Simulation summary

Within DFT (PBEsol), substitutional Cl on the Al sublattice at the Σ3 (112)[1-10] symmetric tilt boundary in L12 Al3Sc (solute concentration per unit boundary area: 0.61 nm⁻²) (remark: not checked against measurements) is found to have a segregation energy from the same sort of site in bulk Al3Sc (negative if bound) (most stable site) of -1.27 eV.